First-principles data

Calculations on a neutral V_Si center (next to 2 Ge, 1 Si and 1 Sn) in Sn5Ge3Si4 [P1] (relative to the pure elements, supercell of 24 atoms) with LAK (remark: doubtful) yield an E_form of 1.34 eV.

With vdW-DF3-opt1, we obtain for a neutral Sn_Ir center (5-fold site) in CaIr2Sn2 [P4/nmm] (relative to the pure elements, supercell of 30 atoms) (remark: doubtful: it includes the strain energy of another functional's geometry) an E_form of 0.87 eV.

Calculations on a neutral C_i center in Hf5Nb3CN7 [Pm] (relative to the pure elements, supercell of 32 atoms) with HSE06 hybrid DFT (remark: doubtful: it includes the strain energy of another functional's geometry) yield an E_form of 4.67 eV.

Calculations on a neutral Si vacancy (site 1 of 7) in Ge9Si7 [Cm] (48-atom cell, Si-rich) with DFT-LDA (remark: doubtful: it includes the strain energy of another functional's geometry) yield an E_form of 2.87 eV.

Calculations on a neutral Rb vacancy in Rb2CN2 [C2/m] (35-atom cell, from the pure elements) with PET-OMat-S+D3(BJ) (machine-learned potential) yield an E_form of 1.58 eV.

With DFT-LDA, we obtain for a neutral V_Li center in half-Heusler LiMgN (relative to the pure elements, supercell of 48 atoms) (remark: doubtful: it includes the strain energy of another functional's geometry) an E_form of 2.23 eV.

Calculations on a neutral V_Ni center (site 1 of 5) in Ni8Ge3Si [Imm2] (relative to the pure elements, supercell of 36 atoms) with optB86b-vdW (remark: doubtful: it includes the strain energy of another functional's geometry) yield an E_form of -0.14 eV.

With MACE-MPA-0 (machine-learned potential), we obtain for a neutral Si_i center in Au5SiSb [P4/mmm] (relative to the pure elements, supercell of 28 atoms) an E_form of 1.15 eV.

With MACE-MPA-0 (machine-learned potential), we obtain for a neutral Se vacancy (site 1 of 2) in TiMoSeTe3 [P3m1] (36-atom cell, from the pure elements) (remark: doubtful: it includes the strain energy of another functional's geometry) an E_form of 2.11 eV.

Calculations on a neutral V_Ga center (site 2 of 4) in Ga7Al3 [P-1] (gallium-rich, 30 atoms/cell) with r2SCAN meta-GGA yield an E_form of -0.09 eV.

Calculations on a neutral V_Fe center in FePdNi [I4mm] (relative to the pure elements, supercell of 27 atoms) with DFT (PBEsol) yield an E_form of 1.90 eV.

With DFT (PBEsol), we obtain for a neutral V_Sc center in Sc2CS [R-3m] (relative to the pure elements, supercell of 28 atoms) an E_form of 7.48 eV.

With DFT-LDA, we obtain for a neutral Na interstitial in K2NaInAs2 [C2/c] (24-atom cell, from the pure elements) (remark: doubtful: it includes the strain energy of another functional's geometry) an E_form of 0.72 eV.

Calculations on a neutral Pt-on-Mg antisite in Mg3Y3IrPt2 [P31m] (27-atom cell, from the pure elements) with MACE-MPA-0 (machine-learned potential) yield an E_form of -0.55 eV.

Calculations on a neutral V_Se center (site 1 of 3) in Mo2Se3Te [R3m] (relative to the pure elements, supercell of 24 atoms) with MACE-MPA-0 (machine-learned potential) (remark: doubtful: it includes the strain energy of another functional's geometry) yield an E_form of 2.57 eV.

Calculations on a neutral V_Ge center (site 2 of 2) in GeSiC3 [Cm] (relative to the pure elements, supercell of 50 atoms) with TM (remark: doubtful: it includes the strain energy of another functional's geometry) yield an E_form of 0.92 eV.

With PET-OMAD-S (machine-learned potential), we obtain for a neutral La vacancy in Mg3La3AuIn2 [P31m] (27-atom cell, from the pure elements) an E_form of 2.31 eV.

Calculations on a neutral H_i center in CdZn2SSe2 [I-4m2] (relative to the pure elements, supercell of 30 atoms) with DFT (PBEsol) yield an E_form of 1.88 eV.

With MACE-MPA-0 (machine-learned potential), we obtain for a neutral V_W center (site 1 of 2) in Ta2W2MoSi10 [Fmm2] (relative to the pure elements, supercell of 45 atoms) an E_form of 3.06 eV.

With DFT (PBEsol), we obtain for a neutral Au_K center in KNaAu2Se2 [Amm2] (relative to the pure elements, supercell of 24 atoms) an E_form of 2.13 eV.

Calculations on a neutral Mo vacancy (next to 2 Cr, 8 Ir and 2 Mo) in Mo2CrIr5 [Amm2] (32-atom cell, from the pure elements) with MACE-MPA-0 (machine-learned potential) yield an E_form of 2.45 eV.

Calculations on a neutral V_Cr center in Sr3Cr2O8 [R-3m] (relative to the pure elements, supercell of 26 atoms) with r2SCAN meta-GGA (remark: doubtful: the cell, or its vacuum, may be too small for this result) yield an E_form of 12.05 eV.

Calculations on a neutral P_Mo center (next to 5 As and 3 P) in Mo4P3As5 [Cm] (relative to the pure elements, supercell of 36 atoms) with vdW-DF2 (remark: doubtful: it includes the strain energy of another functional's geometry) yield an E_form of 2.92 eV.

Calculations on a neutral Ta_i center in Ba2ScTaO6 [P4/mmm] (relative to the pure elements, supercell of 30 atoms) with SevenNet-l3i5 (machine-learned potential) (remark: doubtful: a label or description may not fit the structure that was computed) yield an E_form of 6.55 eV.

With r2SCAN meta-GGA, we obtain for a neutral V_Co center in BaFeCoP2 [I-4m2] (relative to the pure elements, supercell of 25 atoms) an E_form of 1.76 eV.

Calculations on a neutral V_Sb center (site 1 of 6) in In5Ga2AsSb6 [P1] (relative to the pure elements, supercell of 28 atoms) with DFT (PBEsol) (remark: doubtful) yield an E_form of 2.39 eV.

Calculations on a neutral H interstitial in In6NAs5 [Cm] (36-atom cell, from the pure elements) with DFT (PBEsol) yield an E_form of 0.12 eV.

Calculations on a neutral V_Br center in Li2PdBr6 [P-31m] (relative to the pure elements, supercell of 27 atoms) with r²SCAN+D3(BJ) yield an E_form of 1.28 eV.

Calculations on a neutral V_Nb center (site 3 of 5) in Nb8As3P5 [Cmm2] (relative to the pure elements, supercell of 32 atoms) with r2SCAN meta-GGA yield an E_form of 4.75 eV.

Calculations on a neutral Ni_Ga center (next to 5 Ga) in CeNiGa6 [P4/mmm] (relative to the pure elements, supercell of 32 atoms) with DFT (PBEsol) yield an E_form of -0.76 eV.

With DFT (PBEsol), we obtain for a neutral P_As center in CaNi4AsP2 [P4/mmm] (relative to the pure elements, supercell of 32 atoms) an E_form of -0.84 eV.

Calculations on a neutral C_i center in VW3N4 [Pmm2] (relative to the pure elements, supercell of 32 atoms) with DFT (PBEsol) yield an E_form of 3.95 eV.